DFT results

## YH₂Cl(11-20) slab (space group P6/mmm, no. 191), 15.2 Å film
HSE results
electron affinity: 3.19 eV

## Cd₃STe₂(100) slab (space group Imm2, no. 44), 11.1 Å film
mTASK results
electron affinity: 2.93 eV

## chromium(III) chloride, isolated sheet
LDA results
electron affinity: 5.02 eV

## PbCdSn₂S₄ (space group Pm, no. 6), isolated sheet, 2 layers
r2SCAN+rVV10 results
remark: doubtful
electron affinity: 2.94 eV

## Fr2NaInF6 (space group Fm-3m), (110) surface, 12.7 Å film
HSE results
electron affinity: 2.05 eV

## InGeS3, sheet
TM results
electron affinity: 4.40 eV

## Bi₂SbGaTe₆ (space group Pm, no. 6), isolated sheet, 2 layers
HSEsol results
remark: doubtful: this k-mesh is coarse for a metal
electron affinity: 4.87 eV

## BaCaAs₂(11-20) slab (space group P-6m2, no. 187), 14.2 Å film
TASK results
electron affinity: 1.95 eV

## CsYbS₂(11-20) slab (space group R-3m, no. 166), 7.9 Å film
GGA-PBEsol results
remark: 4f levels left out
electron affinity: 1.89 eV

## CsVI₃(10-10) slab (space group P6₃/mmc, no. 194), 13.8 Å film
r²SCAN results
remark: not the ground state
electron affinity: 2.24 eV

## Na₂HgSnSe₄(100) slab (space group I-4, no. 82), 10.1 Å film
GGA-PBEsol results
electron affinity: 3.84 eV

## Y₂AuP₂O(110) slab (space group C2/m, no. 12), 11.5 Å film
r²SCAN results
electron affinity: 2.98 eV

## GaAl₃P₂Sb₂(010) slab (space group Cm, no. 8), 8.2 Å film
r²SCAN results
electron affinity: 4.10 eV

## Pb₃SeTe₂(010) slab (space group Pmmn, no. 59), 9.5 Å film
rSCAN results
electron affinity: 3.71 eV

## Mo₂Se₃Te, neutral selenium on the tellurium site (Se(Te)) in a sheet, 36-atom cell
r2SCAN+D3(BJ)-ATM results
remark: doubtful
electron affinity: 4.19 eV

## rhodium(III) bromide (space group C2/m, no. 12), isolated sheet, 2 layers
LDA results
electron affinity: 4.80 eV

## Cd₃Hg₂STe₄(010) slab (space group P1, no. 1), 4.5 Å film
r²SCAN results
electron affinity: 3.54 eV

## Al2V2O7 (space group C2/c), (001) surface, 9.7 Å film
r2SCAN+D3(BJ)-ATM results
electron affinity: 5.04 eV

## titanium disulfide, isolated sheet
HSEsol results
electron affinity: 5.55 eV

## Th₂N₂Se(11-20) slab (space group P-3m1, no. 164), 6.0 Å film
HSE results
electron affinity: 2.18 eV

## CsRbHOCl(010) slab (space group Cm, no. 8), 6.5 Å film
r²SCAN results
electron affinity: 1.40 eV

## LiAuS2 (space group C2/m), (100) surface, 10.1 Å film
SCAN results
electron affinity: 5.29 eV

## tetragonal sodium aluminum hydride(101) slab, 4.5 Å film
HSE results
electron affinity: 1.28 eV

## CdHg₄SeTe₄(010) slab (space group Imm2, no. 44), 4.6 Å film
LDA results
electron affinity: 4.24 eV

## Rb₂NiSb₂(100) slab (space group Cmcm, no. 63), 7.3 Å film
LDA results
electron affinity: 2.08 eV

## Zr₃TiS₈ (space group R-3m, no. 166), isolated sheet, 3 layers
HSE06+D3 results
electron affinity: 5.47 eV

## Hf₂PtNiSi₂(11-20) slab (space group R3m, no. 160), 8.3 Å film
r²SCAN results
electron affinity: 3.90 eV

## InGa₄AsSb₄(010) slab (space group Cm, no. 8), 6.5 Å film
HISS results
electron affinity: 4.48 eV

## tellurium dioxide(010) slab (space group Fdd2, no. 43), 13.2 Å film
PBEsol+D3(BJ) results
electron affinity: 2.21 eV

## InAlS2 (space group I4/mcm), (100) surface, 3.9 Å film
r2SCAN+D4 results
electron affinity: 5.00 eV

## EuH2 (space group Pnma), (001) surface, 13.8 Å film
HSE results
electron affinity: 1.15 eV

## rhombohedral NdOF (space group R-3m), (0001) surface, 6.5 Å film
r2SCAN+SOC results
electron affinity: 3.38 eV